TiWNi2Al4 (Pmm2) was studied in EAM (force field) (remark: doubtful: it relaxed to a cell whose proportions differ from the given one's by over 8%), where its volume per atom equals 15.9 Å³/atom.